{"compound": "TaTiCo2", "space_group": "Pmmm", "system": "ordered P4/mmm structure", "method": "SOGGA", "volume [Å³/atom]": 13.2}
{"compound": "GaAl2Sb3", "space_group": "P3m1", "method": "HSE06", "volume [Å³/atom]": 29.2}